First-principles data

Within HSE06 with spin–orbit coupling, electrons in Ga7AlP8 (space group F-43m) is found to have a Seebeck coefficient at 900 K and a carrier concentration of 1e+18 cm⁻³ of -667 uV/K, a Seebeck coefficient at 900 K and a carrier concentration of 1e+19 cm⁻³ of -469 uV/K, a Seebeck coefficient at 900 K and a carrier concentration of 1e+20 cm⁻³ of -276 uV/K and a Seebeck coefficient at 900 K and a carrier concentration of 1e+21 cm⁻³ of -128 uV/K.
ordered In2Se0.5S2.5 (space group Pmmn) was studied in r²SCAN+rVV10 (remark: has imaginary modes), where its wavenumber of the most imaginary phonon mode equals -34 1/cm and its phonon cutoff frequency equals 391 1/cm.
Within r2SCAN meta-GGA, Ca2O12Si4Zr (space group P2_1/m) (at 300 K) is found to have a wavenumber below which vibrational modes carry 50% of the heat current of 62 1/cm and a wavenumber below which vibrational modes carry 90% of the heat current of 394 1/cm.
Al2O5V (space group Cmcm) was studied in r²SCAN+U (remark: without LO-TO splitting), where its highest Γ-point phonon frequency equals 911 1/cm.
AsK3 (space group P6_3/mmc) was studied in r²SCAN with spin–orbit coupling (remark: The undoped crystal's own electrons and holes change the coefficient by 10 μV/K or more up to 10¹⁹ per cm³ at 600 K and up to 10²⁰ at 900 K, and the second set's often at heavier doping and lower temperature too. Those values, of which some even have their sign reversed, hang on the gap, and on giving electrons and holes the same relaxation time. r2SCAN usually makes a gap too narrow. HSE06 gives these bands a gap of 0.71 eV; The holes are so heavy that they may hop rather than move in bands, which the calculation assumes), where its intrinsic charge-carrier density (n_i, 600 K) equals 7.6e+17 per cm³ and its intrinsic charge-carrier density (n_i, 900 K) equals 7e+18 per cm³.
Within r2SCAN meta-GGA, 3R-AgO2Rh is found to have an orientation-averaged linear expansion coefficient α(300 K) of 6.3 ppm/°C, an average linear CTE (300–1000 K) of 7.6 ppm/°C, an α_L (full QHA, 300 K) of 6.4 ppm/°C, a mean Gruneisen coefficient γ(300 K) of 1.17, a thermal pressure coefficient at 300 K of 2.9 MPa/K and a volumetric expansion from zero-point vibrations relative to the static lattice of 0.64 % of volume.
Holes in the valence band of ordered SnTe0.25S0.75 (space group Pm) was studied in HSE06 with spin–orbit coupling, where its maximum power factor per unit relaxation time (PF/τ) at 300 K equals 6.1 ×10¹⁰ W/(m K² s), its maximum power factor per unit relaxation time (PF/τ) at 600 K equals 12 ×10¹⁰ W/(m K² s) and its maximum power factor per unit relaxation time (PF/τ) at 900 K equals 17 ×10¹⁰ W/(m K² s).
Electrons in Li7VN4 (space group P42/nmc) was studied in HSE06 with spin–orbit coupling, where its Seebeck coefficient at 600 K and a carrier concentration of 1e+18 cm⁻³ equals -661 uV/K, its Seebeck coefficient at 600 K and a carrier concentration of 1e+19 cm⁻³ equals -463 uV/K, its Seebeck coefficient at 600 K and a carrier concentration of 1e+20 cm⁻³ equals -266 uV/K and its Seebeck coefficient at 600 K and a carrier concentration of 1e+21 cm⁻³ equals -94 uV/K.